At the r2SCAN+rVV10 level, an In (110) [I4/mmm]/TiC (100) [Fm-3m] junction shows a work per unit area to separate the interface into two free surfaces of 1.57 J m-2, a shortest distance across the interface of 2.30 Å and a work function of In minus that of TiC of -0.393 eV.

At the r2SCAN+rVV10 level, a TaSb₂ (20-1) [C2/m]/Nb₃Ge (100) [Pm-3n] junction shows a work per unit area to separate the interface into two free surfaces of 2.61 J m-2, a shortest distance across the interface of 2.67 Å and a work function of TaSb₂ minus that of Nb₃Ge of 1.20 eV.

According to r2SCAN+rVV10, a RbHoO₂ (10-14) [R-3m]/Ta₃N₅ (001) [Cmcm] junction has a work per unit area to separate the interface into two free surfaces of 1.56 J m-2, a shortest distance across the interface of 1.96 Å and an interface dipole potential step ΔV of -2.67 eV.

At the r2SCAN+rVV10 level, a BaSiO₃ (001) [P2₁2₁2₁]/RhF₃ (11-20) [R-3c] junction shows a work per unit area to separate the interface into two free surfaces of 1.27 J m-2, a shortest distance across the interface of 2.04 Å and an interface dipole potential step ΔV of -2.96 eV.

At the r2SCAN+rVV10 level, a Sn (110) [I4₁/amd]/Pt₅Se₄ (10-2) [P2₁/c] junction, coincidence cell 2 shows a work per unit area to separate the interface into two free surfaces of 1.46 J m-2, a shortest distance across the interface of 2.62 Å and a work function of Sn minus that of Pt₅Se₄ of -0.742 eV.

At the r2SCAN+rVV10 level, an InN (11-20) [P6₃mc]/BP (111)A [F-43m] junction, coincidence cell 2 shows a work per unit area to separate the interface into two free surfaces of 2.66 J m-2, a shortest distance across the interface of 1.39 Å and an interface dipole potential step ΔV of 0.283 eV.

According to r2SCAN+rVV10, a ZnO (11-20) [P6₃mc]/LiBr (100) [Fm-3m] junction has a work per unit area to separate the interface into two free surfaces of 1.22 J m-2, a shortest distance across the interface of 1.90 Å and an interface dipole potential step ΔV of 0.0578 eV.

According to r2SCAN+rVV10, a Mg₂Si (111) [Fm-3m]/GeSb₂Te₄ (0001) [R-3m] junction has a work per unit area to separate the interface into two free surfaces of 0.612 J m-2, a shortest distance across the interface of 3.06 Å and an interface dipole potential step ΔV of -1.37 eV.

According to r2SCAN+rVV10, I4/mmm Ba2SnO4(001) on Fddd SrN6(001), fit 2 has a work per unit area to separate the interface into two free surfaces of 0.295 J m-2, a shortest distance across the interface of 2.55 Å and an interface dipole potential step ΔV of -1.30 eV.

According to r2SCAN+rVV10, a TmMg (110) [Pm-3m]/Cu (110) [Fm-3m] junction, coincidence cell 4 has a work per unit area to separate the interface into two free surfaces of 2.89 J m-2, a shortest distance across the interface of 2.48 Å and a work function of TmMg minus that of Cu of -0.724 eV.

At the r2SCAN+rVV10 level, Pm-3m Ca3SnO(110) on R-3c AlF3(10-14) shows a work per unit area to separate the interface into two free surfaces of 1.01 J m-2, a shortest distance across the interface of 2.29 Å and an interface dipole potential step ΔV of -3.01 eV.

According to r2SCAN+rVV10, Rh (001) on LaScO₃ (100) (remark: this method failed a lab check: a work of adhesion's change between two substrates) has a reversible work per unit area to separate the interface into two free surfaces of 1.94 J m-2, a work of adhesion Wad (at most 2γ_metal) of 1.94 J m-2 and a contact angle θ of 112 degrees.

At the r2SCAN+rVV10 level, a BaZnF₄ (110) [Cmc2₁]/CuInS₂ (110) [I-42d] junction, coincidence cell 2 shows a work per unit area to separate the interface into two free surfaces of 0.830 J m-2, a shortest distance across the interface of 2.11 Å and an interface dipole potential step ΔV of -0.395 eV.

According to r2SCAN+rVV10, Sn (100) on V₂C (110) has a reversible work per unit area to separate the interface into two free surfaces of 2.91 J m-2, a work of adhesion Wad (at most 2γ_metal) of 1.19 J m-2, a contact angle θ of 0 degrees and an interface spacing of 1.74 Å.

At the r2SCAN+rVV10 level, a LaCuOS (001) [P4/nmm]/InAs (100) [F-43m] junction shows a work per unit area to separate the interface into two free surfaces of 1.22 J m-2, a shortest distance across the interface of 2.25 Å and an interface dipole potential step ΔV of 1.10 eV.

At the r2SCAN+rVV10 level, an IrAs₃ (110) [Im-3]/TiPtSn (110) [F-43m] junction shows a work per unit area to separate the interface into two free surfaces of 2.64 J m-2, a shortest distance across the interface of 2.47 Å and an interface dipole potential step ΔV of 0.0749 eV.

At the r2SCAN+rVV10 level, P2/c YTaO4(001) on Pnma BaI2(100) shows a work per unit area to separate the interface into two free surfaces of 0.726 J m-2, a shortest distance across the interface of 2.73 Å and an interface dipole potential step ΔV of -0.727 eV.

According to r2SCAN+rVV10, Pmmn RuB2(110) on I-42d ZnGeAs2(110) (remark: this method failed a lab check: work of separation) has a work per unit area to separate the interface into two free surfaces of 2.02 J m-2.

At the r2SCAN+rVV10 level, a Zr₅Ge₃ (10-10) [P6₃/mcm]/CaZrO₃ (100) [Pnma] junction (remark: this method failed a lab check: work of separation) shows a work per unit area to separate the interface into two free surfaces of 2.35 J m-2.

According to r2SCAN+rVV10, a Ta₂Se (001) [P4/nmm]/CdSe (10-10) [P6₃mc] junction (remark: this method failed a lab check: work of separation) has a work per unit area to separate the interface into two free surfaces of 0.318 J m-2.

At the r2SCAN+rVV10 level, an Ir (111) [Fm-3m]/MoSi₂ (001) [I4/mmm] junction shows a work per unit area to separate the interface into two free surfaces of 4.84 J m-2, a shortest distance across the interface of 2.34 Å and a work function of Ir minus that of MoSi₂ of 1.04 eV.

According to r2SCAN+rVV10, a Pt (100) [Fm-3m]/PtO₂ (110) [Pnnm] junction (remark: this method failed a lab check: work of separation) has a work per unit area to separate the interface into two free surfaces of 2.61 J m-2.

According to r2SCAN+rVV10, P63/mmc TaS2(0001) on R-3m Bi2Se3(0001) (remark: this method failed a lab check: work of separation) has a work per unit area to separate the interface into two free surfaces of 0.300 J m-2.

According to r2SCAN+rVV10, a Na (110) [Im-3m]/LaPt₂ (100) [Fd-3m] junction, coincidence cell 2 has a work per unit area to separate the interface into two free surfaces of 1.25 J m-2, a shortest distance across the interface of 2.78 Å and a work function of Na minus that of LaPt₂ of -1.08 eV.

At the r2SCAN+rVV10 level, a MgMoN₂ (0001) [P6₃/mmc]/BN (111)B [F-43m] junction shows a work per unit area to separate the interface into two free surfaces of 3.39 J m-2, a shortest distance across the interface of 1.35 Å and an interface dipole potential step ΔV of -1.91 eV.

According to r2SCAN+rVV10, a RbLuSe₂ (11-20) [R-3m]/ZrO₂ (110) [P2₁/c] junction has a work per unit area to separate the interface into two free surfaces of 0.928 J m-2, a shortest distance across the interface of 2.20 Å and an interface dipole potential step ΔV of 0.598 eV.

According to r2SCAN+rVV10, a Cu₃TaTe₄ (110) [P-43m]/Bi₂O₂Se (103) [I4/mmm] junction has a work per unit area to separate the interface into two free surfaces of 0.601 J m-2, a shortest distance across the interface of 1.93 Å and an interface dipole potential step ΔV of 0.523 eV.

According to r2SCAN+rVV10, a SiC (110) [F-43m]/TiO₂ (110) [P4₂/mnm] junction has a work per unit area to separate the interface into two free surfaces of 1.55 J m-2, a shortest distance across the interface of 1.43 Å and an interface dipole potential step ΔV of -0.0286 eV.

At the r2SCAN+rVV10 level, Fm-3m Al(100) on P-6m2 WN(10-12), fit 2 shows a work per unit area to separate the interface into two free surfaces of 3.83 J m-2, a shortest distance across the interface of 2.68 Å and a work function of Al minus that of WN of -0.0414 eV.

At the r2SCAN+rVV10 level, a CdSnP₂ (101) [I-42d]/Mg₃Nb₆O₁₁ (01-12) [P-3m1] junction shows a work per unit area to separate the interface into two free surfaces of 1.86 J m-2, a shortest distance across the interface of 2.33 Å and an interface dipole potential step ΔV of 1.28 eV.

According to r2SCAN+rVV10, a Re (0001) [P6₃/mmc]/Sb₂Te₃ (0001) [R-3m] junction (remark: this method failed a lab check: work of separation) has a work per unit area to separate the interface into two free surfaces of 1.64 J m-2.

At the r2SCAN+rVV10 level, a CaMg₂As₂ (0001) [P-3m1]/GeSb₂Te₄ (0001) [R-3m] junction shows a work per unit area to separate the interface into two free surfaces of 0.479 J m-2, a shortest distance across the interface of 2.97 Å and an interface dipole potential step ΔV of -0.484 eV.